Simulation summary

* monoclinic Ni3CaSb2 in C2/m, #12: DFT-PBEsol volume 18.3 Å³/atom
* trigonal cesium hexachlorocerate(IV) in P-3m1, #164, (0001) face, thickness t = 12.0 Å: MACE-MPA-0+D3(BJ) (machine-learned potential) surface energy 0.16 J/m2
* V3PdCu in I4mm: optB86b-vdW (remark: doubtful: it includes the strain energy of another functional's geometry) energy of formation -0.11 eV/atom
* orthorhombic CsB2TaO6 in Pmn21, #31, Re replacing Ta, 1-in-4 replacement: SevenNet-0+D3(BJ) (machine-learned potential) substitution energy 5.78 eV
* tetragonal ZnMgS2 in I-42d, #122, (110) face, thickness t = 7.8 Å: DFT-PBEsol electron affinity 3.40 eV
* YZnPS in R-3m, sheet, 2 layers: HISS mean electron mass 0.28 m_e
* tetragonal SnTi3C in P4/mbm, #127, (100) face, thickness t = 5.9 Å: DFT (LDA) work function 3.20 eV
* monoclinic CrMo2Nb3C4N2 in C2/m, #12: hybrid DFT (HSE06) (remark: not the ground state; doubtful) energy of formation -0.18 eV/atom
* orthorhombic CuYS2 in Pnma, #62, (100) face, thickness t = 6.6 Å: hybrid DFT (HSE06) calculated band gap 3.12 eV
* orthorhombic GaInAsSb in Pmn21, #31, neutral As vacancy defect, 32-atom supercell, referenced to the pure elements: PET-OMAD-S (machine-learned potential) defect formation energy 2.34 eV
* Sc4AgIn2Ga in R-3m: hybrid DFT (HSE06) density of states within about 0.2 eV of the Fermi level 0.571 states/eV per atom
* AgCu3In in P-1, neutral In-on-Cu antisite (site 4 of 4), 30-atom cell: DFT (r2SCAN) density of states within about 0.4 eV of the Fermi level 0.288 states/eV per atom
* orthorhombic Pd5Te in Cmmm, #65, neutral Pd vacancy defect (site 1 of 3), 36-atom simulation cell, Pd-rich chemical potentials: SevenNet-l3i5 (machine-learned potential) defect formation energy 0.20 eV
* orthorhombic SnInNi2 in Pmm2, #25, neutral Sn vacancy defect (site 2 of 3), 24-atom supercell, referenced to the pure elements: MS1 (remark: doubtful: it includes the strain energy of another functional's geometry) defect formation energy 2.79 eV
* tetragonal Al3GaRh4 in P4/mmm, #123: DFT (r2SCAN) density of states within about 0.4 eV of the Fermi level 0.341 states/eV per atom
* monoclinic Sn2Ba3O7 in P2/m, #10, K replacing Ba (8-fold site), 1-in-6 replacement: hybrid DFT (HSE06) (remark: doubtful: the cell isn't fully relaxed) calculated widest gap near the Fermi level 2.579 eV, calculated gap between filled and empty levels 0.000 eV, net spin moment of the cell 1 μB, largest spin moment on one atom 0.434 μB